First-principles data

DFT-r2SCAN gives Sr2Bi2S7 (Imma) (at 2 gigapascals) (remark: doubtful: the cell's symmetry or starting geometry may have kept it from a lower structure) a density of states within about 0.4 eV of the Fermi level of 0.239 states/eV per atom.